ZrHfO₄ (space group Pmmn, #59), (010) facet, 7.1 Å thick film
functional: LAK
remark: doubtful: it includes the strain energy of another functional's geometry
surface energy per unit area: 1.3 J/m²

Zr₂GeSi₃ (space group C2/m, #12), (001) facet, 22.3 Å thick film
functional: LDA
remark: doubtful: it includes the strain energy of another functional's geometry
surface energy per unit area: 1.6 J/m²

β-NaS (space group P6₃/mmc, #194), (112̄0) facet, 11.1 Å thick film
functional: PET-MAD-S 1.6+D3(BJ) (machine-learned potential)
surface energy per unit area: 0.6 J/m²

rock salt BiSc (space group Fm3̄m, #225), (001) facet, 5.9 Å thick film
functional: MS2
remark: doubtful: it includes the strain energy of another functional's geometry
surface energy per unit area: 0.6 J/m²